DFT results

Calculations on the Al(CH₃)₂Cl + IrCl(CO)₃ → Al(CH₃)₂Cl₂ + Ir(CO)₃ reaction with all species adsorbed on Al/Ir-terminated IrAl(110) with r2SCAN+rVV10//rev-vdW-DF2 (remark: the same calculation in rev-vdW-DF2 missed its lab check; only an estimate, as no saddle converged; further bonds break past the saddle) yield an E_a relative to separately adsorbed reactants of 1.41 eV.

Calculations on the gas-phase dissociative electron attachment e⁻ + EtCOOH → CH3CHC(O)OH⁻ + H (parent molecule: propionic acid) with CCSD(T)//ωB97X-D3(BJ) (remark: not checked against measurements) yield a 0 K thermochemical threshold energy of 2.45 eV.

Calculations on PCl3 adsorbed on amorphous HfO2 with 6.7 OH per nm² (1.19 nm² cell) with transition-state theory on ωB97M-V//r2SCAN+rVV10 (remark: not checked against measurements; one patch of a glass that a learned potential made) yield an activation energy for molecular desorption from the Arrhenius equation at 250 °C of 0.76 eV, a common logarithm of k_des in s⁻¹ for the molecularly adsorbed species leaving intact at 150 °C of 7.2, a common logarithm of k_des in s⁻¹ for the molecularly adsorbed species leaving intact at 250 °C of 9.0, a common logarithm of k_des in s⁻¹ for the molecularly adsorbed species leaving intact at 350 °C of 10.2 and a common logarithm of k_des in s⁻¹ for the molecularly adsorbed species leaving intact at 450 °C of 11.0.

Calculations on the arsenic dangling bond (backed by two gallium atoms and one indium atom) with added fluorine near the interface of In₀.₅Ga₀.₅As(110) with Al₂O₃ (1.0 Å into the In₀.₅Ga₀.₅As from interface 2, lower (110) face of In₀.₅Ga₀.₅As against Al₂O₃) with HSE (remark: one site in one model; a metastable level; a lower structure may be missing; the passivant doesn't stay bonded at the defect; the defect moves or rebonds away from this site; its depth differs with its charge; this method missed its lab check) yield an E_t − E_v (-1/-2), In₀.₅Ga₀.₅As of 0.19 eV.